DFT (r2SCAN) predicts that the (112) surface of LiCu2PS4 (I-42m) has a surface energy of 0.43 J/m².

r2SCAN+rVV10 predicts that AgBiBr₄ (P2/m) has a shear modulus of 7 GPa and a Young's modulus of 19 GPa.

hybrid DFT (HSE06) predicts that Bi₂S₃Sn₂Te₂ (P-3m1) has a theoretical band gap of 0.41 eV.

the relaxation of a second structure type (r2SCAN) gives AgO₂Tl (R-3m) a theoretical change of the functional's gap to the chalcopyrite form of 0.00 eV and a change of volume to the chalcopyrite form of -1.2 %.

r2SCANh gives chalcopyrite-type LiN₂P a theoretical least direct gap of 6.01 eV, a density of 2.97 g/cm³ and an energy above competing phases of -215 meV/atom.

DFT (r2SCAN) predicts that B₂Rh₅Sc₂Ti (P4/mbm) has a theoretical band gap of 0.00 eV.

r2SCAN+U gives Cu3VO6 (Cmc21) (remark: not an altermagnet) a spin polarisation of a current along its best direction of 0.00 %, a largest altermagnetic splitting of 0.00 eV and a mean altermagnetic splitting of 0.000 eV.

DFT (r2SCAN) gives Fe₃Ni (Cmmm) a theoretical band gap of 0.00 eV.